| formula | space group | case | functional | remark | result |
|---|---|---|---|---|---|
| alpha-germanium selenide | Pnma | substitutional N on the Se site (NSe) | hybrid DFT (HSE06) | a charge may not be stable; not checked against measurements | upper limit of the stable charge-state range 1 e |
| Si(111), with one Cl on each top Si atom | - | recoil ejection of SiCl from the surface, kick 50° from the outward normal at a random open azimuth to the group SiCl as a whole, which has 3 Si-Si bonds to the surface and whose Si lies 2.06 Å below the highest atom, 1.15 nm² cell at 0 K, one trajectory after a recoil of 8.811 eV | r²SCAN molecular dynamics | - | E_kin,⊥(SiCl) at t = 175.3 fs 0.73 eV; E_kin,⊥(SiCl) at t = 210.76 fs 0.67 eV; E_kin,⊥(SiCl) at t = 243.68 fs 0.64 eV |
| bare (001) face of GaAs with the β-type centered (4×4) reconstruction | - | reaction Ga(C2H5)3(g) → Ga(C2H5)2* + C2H5* (dissociative adsorption) at the two atoms of one dimer (bare As and bare As), middle dimer in its block, cell area 1.28 nm² | HSE06-D3(BJ)//r²SCAN+rVV10 | r2SCAN+rVV10 missed its lab check on barriers | surface reaction barrier from the adsorbed reactant, E_act 1.37 eV; ΔE_TS with reactants at infinite separation as reference 0.35 eV; barrier for the reverse reaction 2.20 eV; maximum uphill energy along the reaction pathway, from any state to any later one 1.37 eV |
| free-standing (100) slab of monoclinic (P21/c) Hf0.5Zr0.5O2 with 6 cation layers | - | alternating Hf and Zr planes, 1 HCl adsorbed per 27 Å² cell on each surface | r²SCAN on r²SCAN+rVV10 geometries | not checked against measurements; sensitive to the arrangement of H | absolute electrostatic potential energy difference between the vacuum regions on either side of the slab 0.04 eV |
| zincblende silicon carbide | - | vacancy–vacancy defect pair (VSi–VC), lowest-energy structure taken separately for each charge | hybrid DFT (HSE06) | not checked against measurements | algebraically smallest eigenvalue of P_ij, the elastic dipole tensor, in the 0 charge state (positive if the crystal expands) -5.9 eV; intermediate eigenvalue of the elastic dipole tensor in charge state 0 (positive for lattice expansion) -5.9 eV; maximum eigenvalue of the elastic dipole tensor P_ij for q = 0 (positive = expansive) 5.2 eV |
| indium gallium zinc oxide | R3m | substitutional P on the O site (PO), ordered structural model, O site with 3 Ga and 1 Zn nearest neighbors, q = +1, P displaced from the site after relaxation | DFT (r2SCAN) | - | distance of the phosphorus atom from its nominal lattice position 0.71 angstrom |
| polar orthorhombic (Pca21) ZrO2 with Mg on 3.12% of the cation sites and compensating vacancies on 1.56% of the O sites | - | (001) film at -3% biaxial strain, one quasi-random Zr31MgO63 cell, uniform polarization reversal with oxygen crossing the cation planes, through Pbcm | r²SCAN+rVV10 | - | V_TS per cation 32.55 Å3; calculated E_gap (at the transition state) 4.08 eV |
| cyclo[CH2CHCHCHCHCH] adsorbed on Si-terminated C54-TiSi2(111) | - | - | r²SCAN+rVV10//rev-vdW-DF2 | the same calculation in rev-vdW-DF2 missed its lab check | formation energy with CH4(g) and H2(g) as reference states 7.01 eV |
| SiH3 on the Si-terminated IrSi(011) surface (axes b < a < c) | - | - | rev-vdW-DF2 | some starts fell apart, so it may be short-lived | net adsorbate charge (Bader partitioning of the electron density) 0.49 e; adsorption-induced work function shift Δφ for a surface area of 1.57 nm² per adsorbate -0.12 eV; highest adsorbate normal-mode frequency (harmonic approximation) 2139 1/cm |
| amorphous In-Ga-Zn-O (In:Ga:Zn = 3:2:1) | - | O atom (bonded to 2 In and 1 Ga; 3.08 Å from the defect) at an O vacancy holding two H (charge +2; as one H on metal and a hydroxyl; the missing O was bonded to 2 In, 1 Ga and 1 Zn; nearest metals Ga at 1.9 Å, Zn at 2.4 Å, In at 2.7 Å, In at 3.0 Å and In at 3.7 Å) | DFT (r2SCAN) | not checked against measurements; a learned potential made the glass; without the cell's charged background, about 0.2 eV higher per unit of positive charge; with the core hole its sign may differ | O 1s binding energy shift in the initial-state approximation, relative to the O mean in the pristine film 0.45 eV; initial-state chemical shift of the O 1s XPS binding energy from the same atom's defect-free value 0.31 eV |
| atomic H on the Al-terminated θ-CuAl2(001) surface | - | least tightly bound of 7 adsorbed H per cell (9.6 per nm²), on its energetically most favorable site, with the others kept on the surface | rev-vdW-DF2 | - | height of the hydrogen atom over the uppermost atoms of the pristine surface 1.86 angstrom; H–Al NN distance 1.61 angstrom; r(H···H) to the closest other H in the layer 2.55 angstrom; net Bader charge of H -0.65 e |
| missing oxygen atom in amorphous In-Ga-Zn oxide with In, Ga and Zn in the atomic ratio 5:1:3 | - | 168-atom cell, configuration 5 | HSE06 (relaxed in HSE06) + transition-state theory with r²SCAN prefactors | a learned potential made the glass; not checked against measurements | common logarithm of the defect's effective diffusion coefficient in cm² s⁻¹, 100 °C, E_F = E_C, trapping at charge 0 included -20.3; common logarithm of the defect's effective diffusion coefficient in cm² s⁻¹, 200 °C, E_F = E_C, trapping at charge 0 included -16.2; common logarithm of the defect's effective diffusion coefficient in cm² s⁻¹, 300 °C, E_F = E_C, trapping at charge 0 included -13.5; common logarithm of the defect's effective diffusion coefficient in cm² s⁻¹, 400 °C, E_F = E_C, trapping at charge 0 included -11.7 |
| gaseous CuCp(C2Me2)⁺ | - | doublet, cation of: (2-butyne)(cyclopentadienyl)copper | ωB97X-D3(BJ) | - | Hirshfeld charge of the copper atom 0.52 e; cyclopentadienyl Hirshfeld charge q(Cp) 0.23 e; Hirshfeld charge on the 2-butyne ligand 0.25 e; integrated spin density on the Cu atom (Hirshfeld partitioning) 0.25; Hirshfeld spin density on the cyclopentadienyl ligand 0.72; Hirshfeld spin population on the 2-butyne ligand 0.04 |
| bare monoclinic HfO2(-111) | - | one impact of a neutral 15 eV Ar atom, incident along the normal, on a line that passes 0.80 Å from O 1.2 Å below the top and 1.59 Å from Hf 1.2 Å below the top, slab at 0 K, depths below the host's highest atom, negative above it | r²SCAN molecular dynamics | one trajectory, not a mean | projectile depth d(t = 53.2 fs) 0.13 angstrom; projectile depth d(t = 75.5 fs) -0.18 angstrom; projectile depth d(t = 114.5 fs) -1.15 angstrom; projectile depth d(t = 132.5 fs) -1.68 angstrom; projectile depth d(t = 150.5 fs) -2.21 angstrom; projectile depth d(t = 186 fs) -3.25 angstrom |
| clean Cu(111) surface | - | reaction Hf(NMe2)4 → C8H23HfN4* + H* (by C-H scission; Hf(NMe2)4 = tetrakis(dimethylamido)hafnium) at a full inhibitor layer of benzenethiol (bound by PhSH → C6H5S* + ½ H2; 5.4 per nm²), less one molecule per cell,, slab cell with a surface area of 1.48 nm² | rev-vdW-DF2//r²SCAN+rVV10 | not checked against measurements; a higher saddle may lie on the way; a surface atom is drawn up, over an unknown barrier; an unconfirmed saddle; the inhibitors move aside, over an unknown barrier | ΔE‡ relative to the separated reactants 2.36 eV; E_TS − E_IS, with the adsorbed state as initial state (IS) 2.93 eV |
| removal of one neutral hydrogen atom from gaseous SiH2(NH2)⁻ to leave SiH(NH2)⁻ | - | - | ωB97M-V//ωB97X-D3(BJ) | not checked against measurements | dissociation energy at 0 K 3.24 eV |
| Si-doped Σ5 (210)[001] symmetric tilt grain boundary of bcc W | - | segregation site: most compressed W, boundary area per solute atom = 0.90 nm² | DFT (r2SCAN) | this method missed its lab check | dopant or impurity segregation energy, bulk W substitutional site as zero (negative if trapped) -0.82 eV |
| Ge(111):H | - | reaction PH3(g) + H* → PH2* + H2(g) (exchange with a surface group; the two bonds swap partners) at a surface Ge atom, lateral cell area of 1.25 nm² | rev-vdW-DF2//r²SCAN+rVV10 | not checked against measurements | E_ads of the unreacted molecule (negative = bound) -0.13 eV; net reaction energy including product desorption, from separated reactants to separated products -0.38 eV; E_rxn with the gaseous product still adsorbed, relative to the separated reactants -0.42 eV; desorption energy of the gaseous product 0.04 eV |
| dissociation of adsorbed PF2 into adsorbed PF and adsorbed F on the Ru/Si-terminated (110) surface of CsCl-type RuSi | - | - | r²SCAN+rVV10//rev-vdW-DF2 | the same calculation in rev-vdW-DF2 missed its lab check | barrier height from the adsorbed reactant to the transition state 0.92 eV |
| the gas-phase oxidative addition IrH(CO)3 + SiH4 → IrH2(SiH3)(CO)3 | - | - | r²SCAN-D4//ωB97X-D3(BJ) | the same calculation in ωB97M-V missed its lab check on transition metals' reaction enthalpies | ΔH_r(T = 298 K) -111.6 kJ/mol |
| removal of one neutral bromine atom from gaseous GaBr2⁻ to leave GaBr⁻ | - | - | ωB97M-V//ωB97X-D3(BJ) | not checked against measurements | dissociation energy at 0 K 4.31 eV |
| CHC* on O-precovered Ru(0001), 9.8 O nm⁻² | - | lateral cell area: 1.02 nm² | RPBE//rev-vdW-DF2 | the same calculation in rev-vdW-DF2 missed its lab check on clean surfaces | formation energy with CH4(g) and H2(g) as reference states 3.98 eV; E_ads − E_ads(clean surface), positive if weaker 1.41 eV |
| gas-phase dissociation SH(OEt) → SH + OEt | - | - | PBE0-D3(BJ)//ωB97X-D3(BJ) | not checked against measurements; a structure keeps a stray imaginary mode | D_0 2.39 eV |
| wurtzite-type Al0.67Sc0.33N substituted with magnesium on 18.8% of the cation sites and compensating nitrogen vacancies on 6.25% of the nitrogen sites | - | stress-free, Al23Sc16Mg9N45 SQS supercell, one configuration, monodomain | hybrid DFT (HSE06) | not checked against measurements | elastic stiffness constant C11 240 GPa; elastic stiffness constant C12 124 GPa; elastic stiffness constant C13 103 GPa; elastic stiffness constant C33 111 GPa; elastic stiffness constant C44 88 GPa |
| the gas-phase ion-pair formation e⁻ + Hacnac → acnac⁺ (rearranged) + H⁻ + e⁻ | - | parent molecule: 4-methylamino-3-penten-2-one, acnac: the neutral radical of the 4-methylamino-3-penten-2-onato ligand | B2GP-PLYP-D3(BJ)//ωB97X-D3(BJ) | not checked against measurements | thermochemical onset at 0 K 9.57 eV |
| dissociative electron capture by gaseous POF3 to give PF3 + O⁻ | - | - | PBE0-D3(BJ)//ωB97X-D3(BJ) | not checked against measurements | thermochemical onset at 0 K 4.11 eV |
| theta-alumina | - | vacancy on the Al sublattice (VAl), S = 1/2 center of charge -2 and roughly Cs symmetry, on the Al site coordinated by 4 O at 1.77 Å on average | PBEsol on HSE06 geometries | - | total net spin on aluminum atoms -0.01 electrons; total net spin on oxygen atoms 1.01 electrons |
| (100) facet of HfF4 | - | reaction Hf(CH3COO)2* + 2 F* → Hf vacancy + HfF2(CH3COO)2(g) at a top Hf atom (originally bonded to 6 F), A = 1.52 nm² per surface cell | HSE06-D3(BJ)//r²SCAN+rVV10 | not checked against measurements | energy change on desorption of the etch product 4.61 eV |
| bare NiAl(110) surface | - | etch step SF6(g) → 2 F (each on 1 Al) + SF4 (on 1 Ni), where the SF4 is held only through its F, with no bond from its S to the surface (SF6 breaking its S-F bond), A = 0.92 nm² per surface cell | rev-vdW-DF2//r²SCAN+rVV10 | not checked against measurements | adsorption energy E_ads prior to reaction, with negative values for exothermic adsorption -0.17 eV; energy of reaction, separated reactants to product -3.66 eV |
| Ge in place of one Ta atom 1.2 Å below the Si-terminated TaSi2(10-12) surface | - | Ge relaxes off the site | rev-vdW-DF2 | - | height of the germanium atom over the uppermost atoms of the pristine surface 0.20 angstrom; shift of Ge from its lattice site 2.16 angstrom; Ge–Si NN distance 2.39 angstrom; Ge–Ta NN distance 2.66 angstrom; net Bader charge of Ge -0.10 e; largest host-lattice atomic displacement u_max 1.07 angstrom |
| gaseous CuI2 | - | name: copper diiodide | B2GP-PLYP-D3(BJ)//ωB97X-D3(BJ) | the double hybrid and the other functionals disagree; includes a large, rough spin-orbit shift | vertical ionization energy 7.84 eV |
| amorphous InGaO_x (In/Ga = 1/1) | - | O atom (bonded to 2 In and 1 Ga; to 3 In and 1 Ga without the defect; 2.29 Å from the defect) at an O vacancy (charge 0; the missing O was bonded to 1 In and 2 Ga; nearest metals Ga at 1.7 Å, Ga at 1.7 Å, In at 2.5 Å, In at 2.9 Å and Ga at 3.2 Å) | LAK on r²SCAN geometries | such values missed their lab check; a learned potential made the glass | ¹⁷O QCC (C_Q) 4.70 MHz |